First-principles data

We ran r2SCAN+rVV10 on the orthorhombic TiSi(001)/trigonal Li$_2$ZrF$_6$(10-11) interface and found that its closest atomic contact across the interface is 2.04 angstrom and its interface dipole Δ is 0.42 eV.